Simulation summary

formula; space group; system; functional; remark; formation enthalpy [eV]
hexagonal manganese iron germanide (MnFeGe); P-62m; neutral manganese-site vacancy, 27-atom cell, μi = μi(pure element); PET-OMat-S (machine-learned potential); -; 1.28
orthorhombic tungsten molybdenum vanadium selenide (WMo2VSe8); Pmm2; neutral native tungsten interstitial, 24-atom cell, μi = μi(pure element); r2SCAN+rVV10; doubtful: it includes the strain energy of another functional's geometry; 3.76
triclinic ordered In0.125Ga0.875Te0.25Se0.75; P1; neutral gallium-site vacancy (site 1 of 7), 32-atom cell, μi = μi(pure element); HSE06+D3(BJ); doubtful: it includes the strain energy of another functional's geometry; 3.16
monoclinic Cs5F4Cl; C2/m; neutral fluorine-site vacancy (site 1 of 2), 30-atom cell, μi = μi(pure element); SevenNet-l3i5 (machine-learned potential); -; 3.93
trigonal InAl5P3Sb3; P3m1; neutral antimony-site vacancy (site 1 of 3), 48-atom cell, μi = μi(pure element); SCAN; doubtful: it includes the strain energy of another functional's geometry; 1.17
CoPd6Zn; P4/mmm; neutral Zn vacancy, 32-atom cell, from the pure elements; r2SCAN+rVV10; doubtful: it includes the strain energy of another functional's geometry; 2.68
SnPt2O6; -; neutral O vacancy (next to 3 Pt) in a sheet, 27-atom cell, from the pure elements; PBEsol; -; 2.44
trigonal strontium hafnium aluminum oxide (Sr3HfAl2O9); P-3m1; neutral strontium-site vacancy (site 2 of 2), 45-atom cell, μi = μi(pure element); HSE06; doubtful: it includes the strain energy of another functional's geometry; 10.56
trigonal scandium manganese germanide (ScMnGe); P31m; neutral scandium-site vacancy, 27-atom cell, μi = μi(pure element); HSE06; doubtful: it includes the strain energy of another functional's geometry; 3.42
triclinic TiMo3Se3Te5; P1; neutral tellurium-site vacancy (site 1 of 5), 24-atom cell, μi = μi(pure element); HSE06; doubtful: it includes the strain energy of another functional's geometry; 3.04
monoclinic Ti3NbCo8 intermetallic; Cm; neutral titanium-site vacancy (next to 12 Co, 3 Nb and 1 Ti), 36-atom cell, μi = μi(pure element); r2SCAN+rVV10; -; 2.83
TiNb2Mo3; Cmm2; neutral Mo vacancy (next to 8 Mo), 24-atom cell, from the pure elements; PET-OMat-S (machine-learned potential); -; 3.46
tetragonal Rb5NaO2Te; P4/mmm; neutral oxygen-site vacancy, 36-atom cell, μi = μi(pure element); SevenNet-l3i5 (machine-learned potential); -; 2.56
monoclinic In3N2P; Cc; neutral native phosphorus interstitial, 36-atom cell, μi = μi(pure element); MACE-MPA-0 (machine-learned potential); -; 2.14
orthorhombic ordered Sr0.25Ca0.75Ag; Pmm2; neutral silver-site vacancy (next to 2 Ag, 5 Ca and 2 Sr), 32-atom cell, μi = μi(pure element); HSE06; doubtful: it includes the strain energy of another functional's geometry; 0.72
tetragonal yttrium cobalt aluminum germanide (Y2Co3AlGe4); P-4m2; neutral yttrium-site vacancy, 30-atom cell, μi = μi(pure element); PBEsol; -; 4.57
rhombohedral CdZn6Se3Te4; R3m; neutral tellurium-site vacancy (site 4 of 4), 42-atom cell, μi = μi(pure element); SevenNet-l3i5 (machine-learned potential); -; 2.68
orthorhombic ordered In0.5Ga0.5N; Amm2; neutral gallium-site vacancy (site 1 of 2), 32-atom cell, μi = μi(pure element); PET-OMat-S+D3(BJ) (machine-learned potential); -; 7.11
orthorhombic cesium lead chloride (CsPb2Cl5); Immm; neutral cesium-site vacancy, 32-atom cell, μi = μi(pure element); HSE06; doubtful: it includes the strain energy of another functional's geometry; 5.42
rhombohedral La8SnSb3Te4; R-3m; neutral lanthanum-site vacancy (next to 3 Sb and 3 Te), 32-atom cell, μi = μi(pure element); PBEsol; -; 3.32
monoclinic lanthanum nickel phosphide (LaNi8P2); C2/m; neutral nickel-site vacancy (next to 9 Ni and 1 P), 33-atom cell, μi = μi(pure element); optB88-vdW; doubtful: it includes the strain energy of another functional's geometry; 1.46
trigonal zirconium iridium arsenide (ZrIrAs); P31m; neutral arsenic-on-iridium antisite, 27-atom cell, μi = μi(pure element); r2SCAN+rVV10; doubtful: it includes the strain energy of another functional's geometry; 1.75
orthorhombic Al6As5Sb; Pmm2; neutral arsenic-on-antimony antisite, 48-atom cell, μi = μi(pure element); N12; doubtful: it includes the strain energy of another functional's geometry; -0.63
monoclinic La4SnSbSe2; P2/m; neutral tin-on-selenium antisite (site 2 of 2), 32-atom cell, μi = μi(pure element); HSE06; doubtful: it includes the strain energy of another functional's geometry; 2.74